crystal & case & functional & remark & result \\
\hline
amorphous InGaZnO4 of low density (5.24 g/cm³) & O atom (neighbours Zn at 1.83 Å (which has 3 O), Zn at 1.86 Å (4 O), Zn at 1.91 Å (4 O); 2.89 Å from the defect) at an O vacancy (charge +2; the missing O was bonded to 1 In, 1 Ga and 1 Zn; nearest metals Zn at 2.2 Å, Ga at 3.0 Å, Zn at 3.4 Å, In at 3.4 Å and Zn at 3.4 Å), 1 eV broadening, energy scale calibrated to ZnO's measured peak & r2SCAN with half a core hole & not checked against measurements; a learned potential made the glass; the structure isn't a minimum in HSE06; includes a lasting rearrangement of the glass & O K-edge XAS peak cross-section (1st of 2 peaks) 0.94 Mb; σ$_{abs}$ at O K-edge peak 2 of 2 0.63 Mb \\
amorphous In-Ga oxide (In:Ga = 2:1) & O atom (neighbours Ga at 1.87 Å (which has 5 O), In at 2.17 Å (6 O), In at 2.28 Å (6 O), In at 2.41 Å (6 O)), defect-free, quenched sample 8, 1 eV broadening, energy scale calibrated to ZnO's measured peak & r2SCAN with half a core hole & not checked against measurements; a learned potential made the glass & O K-edge XAS peak cross-section (1st of 2 peaks) 1.54 Mb; σ$_{abs}$ at O K-edge peak 2 of 2 0.94 Mb \\
amorphous indium gallium oxide with an atomic In:Ga ratio of 1:5 & O atom (neighbours Ga at 1.86 Å (which has 4 O), Ga at 1.93 Å (5 O), In at 2.06 Å (5 O); 3.76 Å from the defect) at an O vacancy (charge 0; the missing O was bonded to 3 Ga; nearest metals Ga at 1.5 Å, Ga at 1.6 Å, Ga at 2.3 Å, In at 3.5 Å and Ga at 3.7 Å), broadened by 1 eV, energy scale aligned to the experimental peak of ZnO & r2SCAN with a full core hole & not checked against measurements; a learned potential made the glass & O K-edge XAS peak cross-section (1st of 2 peaks) 1.28 Mb; σ$_{abs}$ at O K-edge peak 2 of 2 0.53 Mb \\
amorphous gallium zinc oxide with an atomic Ga:Zn ratio of 1:5 & O atom (neighbours Zn at 1.90 Å (which has 4 O), Zn at 1.96 Å (4 O), Zn at 1.97 Å (4 O), Zn at 2.03 Å (4 O)), quenched sample no. 4, free of defects, convolved with a 1 eV broadening function, energies calibrated on the observed peak of ZnO & r2SCAN with a full core hole & not checked against measurements; a learned potential made the glass & O K-edge XAS peak cross-section (1st of 3 peaks) 0.94 Mb; σ$_{abs}$ at O K-edge peak 2 of 3 0.86 Mb; O K-edge XANES peak cross-section (peak 3 of 3) 0.87 Mb \\